DFT results

1. Hf4Se5S3, ultrathin sheet: HSE06 hybrid DFT (remark: doubtful: it includes the strain energy of another functional's geometry) mixing enthalpy ΔH_mix with respect to HfS2 and HfSe2 in the same 2D structure 1.891 meV atom⁻¹